Simulation summary

Calculations on S substituting for Cl in Cs2AgInCl6 (space group I4/mmm) (1 in 18) with r2SCAN meta-GGA yield a cell parameter a of 7.459 Å, a lattice constant c of 10.43 Å, a mean distance between the dopant and its 2 nearest neighbours of 2.503 Å and a lattice volume change on a per-atom basis of -0.225 %.
With r2SCAN meta-GGA, we obtain for O_N (site 2 of 3) in Zr3Nb2MoN6 (space group P-6m2) (x_O = 16.7%) a cell parameter a of 3.027 Å, a lattice constant c of 17.00 Å, a mean distance between the dopant and its 6 nearest neighbours of 2.311 Å and a lattice volume change on a per-atom basis of 0.584 %.
Calculations on Hg_Al in CoAgAl2 (space group P-3m1) (site fraction 1/18) with DFT (PBEsol) yield a cell parameter a of 2.830 Å, a lattice constant c of 8.182 Å, a mean distance between the dopant and its 3 nearest neighbours of 2.615 Å and a lattice volume change on a per-atom basis of 1.200 %.
Calculations on La2RuPt3P4 (space group P-4m2) with r2SCAN meta-GGA yield a cell parameter a of 4.256 Å and a lattice constant c of 9.731 Å.